Q: What does CCSD(T)//ωB97X-D3(BJ) give for the gas-phase dissociative electron attachment e⁻ + AlH(OSiH3) → AlH⁻ + SiH3O (remark: not checked against measurements)?
A: The thermochemical threshold energy at 0 K is 4.14 eV.

Task: estimate the PBE0-D3(BJ)//ωB97X-D3(BJ) result for the gas-phase dissociative ionization e⁻ + RhCp(CNMe) → RhCp + CNMe⁺ + 2 e⁻ (CNMe: methyl isocyanide) (remark: not checked against measurements; a ground state's spin is unsure).
Answer: thermochemical threshold energy at 0 K 13.18 eV

Q: What does B2GP-PLYP-D3(BJ)//ωB97X-D3(BJ) give for the H⁻ + AlH2·py channel in gas-phase DEA to the pyridine adduct AlH3·py (py: pyridine) (remark: not checked against measurements)?
A: The thermochemical threshold energy at 0 K is 2.92 eV.

Q: What does ωB97M-V//ωB97X-D3(BJ) give for the CF3OCFCF⁺ + F + 2e⁻ channel in electron ionization of gas-phase CF3OCF=CF2 (parent molecule: perfluoro(methyl vinyl ether)) (remark: a ground state's spin is unsure)?
A: The thermochemical threshold energy at 0 K is 14.95 eV.

Q: What does r²SCAN-D4//ωB97X-D3(BJ) give for the gas-phase dissociative electron attachment e⁻ + IrMeF2 → IrMeF + F⁻ (remark: not checked against measurements; a ground state's spin is unsure)?
A: The thermochemical threshold energy at 0 K is 1.50 eV.

Q: What does PBE0-D3(BJ)//ωB97X-D3(BJ) give for the ionizing electron–ZrCl2(NH2) collision in the gas phase that yields the ZrCl2 cation, a neutral NH2 fragment and 2 free electrons (remark: not checked against measurements)?
A: The thermochemical threshold energy at 0 K is 11.67 eV.

Task: estimate the CCSD(T)//ωB97X-D3(BJ) result for the gas-phase dissociative ionization e⁻ + 1,3-C4H6 → C2H3⁺ + C2H3 + 2 e⁻ (parent molecule: 1,3-butadiene).
Answer: thermochemical threshold energy at 0 K 13.53 eV

Task: estimate the r²SCAN-D4//ωB97X-D3(BJ) result for the gas-phase dissociative electron attachment e⁻ + MoO2Cl2(SMe2) → MoOCl2(SMe2) + O⁻ (remark: not checked against measurements; a ground state's spin is unsure).
Answer: thermochemical threshold energy at 0 K 4.43 eV